- Al2 In1 P2 Sb1 (Imm2): HSE theoretical band gap Eg 0.87 eV
- Ga1 Hf3 Ni2 (P4/mmm): WC DOS within ~0.2 eV of EF 0.751 states/eV per atom
- TaW3Nb2 (Cmm2): PET-MAD-S 1.6 (machine-learned potential) average volume per atom 17.0 Å³ per atom
- AgCuBi (F-43m): r2SCAN-L average volume per atom 21.4 Å³ per atom